r²SCAN+rVV10 gives the reaction O-H* + Ge2H6 → O-GeH2(GeH3)* + H2 on amorphous SiO2 with a methylated surface, used as a model of SiOCH, having 2.8 Si-CH3 and 1.4 OH per square nanometer (lateral cell area: 1.45 nm²) (remark: one patch of a glass that a learned potential made; the slab may have a lower form) a H-H distance at the transition state (a bond that the reaction forms) of 1.03 Å, a Ge-O distance at the transition state (a bond that the reaction forms) of 2.11 Å, a O-H distance at the transition state (a bond that the reaction breaks) of 1.19 Å, a Ge-H distance at the transition state (a bond that the reaction breaks) of 1.86 Å, a lower bound on the transition state's imaginary frequency of 1284 cm-1 and a zero-point correction to the transition-state energy (relative to the separated reactants) of -0.09 eV.
r²SCAN+rVV10 predicts that the reaction PH2* + H* → PH* + H2(g) (elimination from an adsorbed fragment; the group's H leaves with the other site's H, and its P atom bonds to that site) at the two atoms of one dimer (Si-PH2 and Si-H) on otherwise H-covered Si(001)-2×1 (2.36 nm² cell) has a H-H distance at the transition state (a bond that the reaction forms) of 0.78 Å, a P-Si distance at the transition state (a bond that the reaction forms) of 3.94 Å, a P-H distance at the transition state (a bond that the reaction breaks) of 2.36 Å, a Si-H distance at the transition state (a bond that the reaction breaks) of 2.41 Å and a lower bound on the transition state's imaginary frequency of 345 cm-1.
r²SCAN+rVV10 gives the reaction H* + H* → H2(g) (recombinative desorption) at the two atoms of one dimer (Si-H and Si-H) on H-covered Si0.5Ge0.5(001)-2×1, strained to the lattice of Si (−2.0%) (2.36 nm² cell) (remark: one random arrangement of the alloy) a H-H distance at the transition state (a bond that the reaction forms) of 0.97 Å, a Si-H distance at the transition state (a bond that the reaction breaks, shorter of two) of 1.68 Å, a Si-H distance at the transition state (a bond that the reaction breaks, longer of two) of 2.10 Å and a lower bound on the transition state's imaginary frequency of 891 cm-1.